First-principles data

1. SnBiS (space group C2/m), at 6 GPa: r²SCAN+rVV10 longest distance from Sn to its first shell of neighbours 2.414 Å, change in volume -12.96 %